DFT results

YAuO2 [P63/mmc] was studied in HSE06, where its magnetic moment equals 0.00 μB per atom.
CePdAs (cerium palladium arsenide) [P6₃/mmc] was studied in r2SCAN (remark: the magnetic order is undecided), where its magnetic moment equals 0.34 μB per atom.
Within r2SCAN, VFeAs₂ (vanadium iron arsenide) [P2₁/m] is found to have a rigidity modulus of 75 GPa and an elastic modulus of 178 GPa.
Within r²SCAN+U, Mn₃Ga₂O₈ (manganese gallium oxide) [C2/m] (remark: the magnetic order is undecided) is found to have a magnetic moment of 0.85 μB per atom.
MgZrN₂ (magnesium zirconium nitride) [P3m1] was studied in r2SCAN, where its heat of formation equals -1.52 eV per atom.
ErUTe₄ (erbium uranium telluride) [Imm2] was studied in r²SCAN+rVV10 (remark: 4f moments left out), where its magnetic moment equals 0.00 μB per atom.
Within r2SCAN, the (103) surface of BeCdSn₂P₄ (beryllium cadmium tin phosphide) [I4̄] (remark: may be polar) is found to have a surface formation energy of 0.85 J m⁻².
Within HSE06, a neutral O vacancy in Sr3Ga4O9 [P-1] (O-rich) is found to have a defect formation energy of 4.14 eV.
Within r2SCAN, the (022̄1) surface of Hf₂Zr₆N (hafnium zirconium nitride) [P3̄m1] is found to have a surface formation energy of 1.88 J m⁻².
triclinic NbS₃ was studied in r²SCAN+D4, where its density equals 4.05 g/cm3 and its decomposition energy (negative if stable) equals 19 meV atom⁻¹. Experimentally, it has a density of 4.143 g/cm³ (distorted ZrSe3 type).
Within r2SCAN, the (001) surface of WMnB2 [Amm2] is found to have a surface formation energy of 3.20 J m⁻².
Within r2SCAN, Zr₃SnN (zirconium tin nitride) [Pm3̄m] is found to have a heat of formation of -0.94 eV per atom.
Within r2SCAN, Y2SbS [Pnma] is found to have a density of 5.24 g/cm3, a decomposition energy (negative if stable) of 14 meV atom⁻¹, a cohesive energy of 5.25 eV per atom and a density of states at the Fermi energy of 0.34 per eV per atom.
The (131) surface of Ca₅MgO₆ (calcium magnesium oxide) [C2/m] was studied in r2SCAN (remark: with the H2O split), where its H₂O adsorption energy at a metal or metalloid cation site equals -1.25 eV and its adsorption energy difference (H₂O minus NH₃) at a metal or metalloid cation site equals -0.72 eV.
Within r2SCAN, the Al₂GeS (102) surface [I4̄2d] is found to have a surface formation energy of 0.82 J m⁻².
The (100) surface of Cr3S4-type FeTi2S4 [C2/m] was studied in r2SCAN, where its r2SCAN E_ads(H₂, molecular) equals -0.44 eV.